crystal  symmetry  functional  result
tetragonal AcMo₂O₈Pa  I4̄  r2SCAN+U  in-plane (ab) hole effective mass 5.3 m₀; hole effective mass along c 5.8 m₀
Sc2GaGe2  P4/mbm  r²SCAN  mean interband ε″ (800–2500 nm) 34
orthorhombic HfMo₅  Cmmm  r²SCAN  volume-normalised absorption cross-section of a small spherical particle in water over 400–700 nm 10 μm²/μm³; volume-normalised absorption cross-section of a small spherical particle in water over 700–1350 nm 3.8 μm²/μm³
orthorhombic La₄Rh₃Si  Pmm2  r²SCAN  bare conduction-electron plasma energy E_p 2.81 eV; unscreened plasma energy (minimum over polarisation directions) 2.01 eV; ħω of the lowest plasmon 10.78 eV; localized surface plasmon resonance quality factor −ε_1/ε_2 at 633 nm 0.00; solar absorptance of an opaque sample 42 %; visible transmittance T_vis at a film thickness of 10 nm 21 %